Computed values

Au2 Be1 O4 (No. 129), bands: hse06, direction: fastest, kelvin: 300, field: 100, length: 50 by ensemble Monte Carlo (on r²SCAN's valleys corrected by HSE06) -> maximum drift velocity of electrons 0.73 10⁷ cm/s, field at which electrons reach 90% of their maximum velocity 83 kV/cm, fall of the electrons' velocity between the field of its maximum and twice that field 6 %, drift velocity of electrons at 100 kV/cm 0.69 10⁷ cm/s, mean energy of electrons at 100 kV/cm 0.080 eV, mean velocity of electrons over their first 50 nm at 100 kV/cm 0.67 10⁷ cm/s